Simulation summary

| Crystal | Case | Theory | Remark | Ground-state IAO charge of Ga [e] |
|---|---|---|---|---|
| SiO2 on polar-face Al0.25Ga0.75N | Ga atom (bonded to 3 N at 2.17 to 2.27 Å; 0.0 Å from the defect's centre; 0.2 Å into the Al0.25Ga0.75N from the interface at the metal face (0001) of Al0.25Ga0.75N) at a Ga dangling bond (backed by three N) (charge -1; 0.2 Å into the Al0.25Ga0.75N from the interface at the metal face (0001) of Al0.25Ga0.75N) in a stack | HSE | one small model of the interface | 0.35 |
| (110) In0.5Ga0.5As capped with Al2O3 | Ga atom (bonded to 3 As at 2.40 to 2.42 Å; 2.6 Å from the defect's centre; 1.4 Å into the In0.5Ga0.5As from the interface) at an As dangling bond (backed by two Ga and one In) with added F (charge 0; 0.9 Å into the In0.5Ga0.5As from the interface) in a stack | HSE | one small model of the interface; the alloy is an ordered stand-in | 0.26 |
| Si3N4 on the polar faces of GaN | Ga atom (bonded to 3 N at 1.87 to 1.89 Å and 1 H at 1.95 Å; bonded to the added H; 3.3 Å into the GaN from the interface at the N face (000-1) of GaN) at interstitial H (charge +1; 5.2 Å into the GaN from the interface at the N face (000-1) of GaN) in a stack | HSE | one small model of the interface | 0.87 |
| (0001) Al0.25Ga0.75N capped with Al2O3 | Ga atom (bonded to 3 N at 1.87 to 1.89 Å and 1 H at 1.91 Å; bonded to the added H; 3.5 Å into the Al0.25Ga0.75N from the interface at the N face (000-1) of Al0.25Ga0.75N) at interstitial H (charge +1; 5.4 Å into the Al0.25Ga0.75N from the interface at the N face (000-1) of Al0.25Ga0.75N) in a stack | HSE | one small model of the interface; the glass has partly ordered | 0.88 |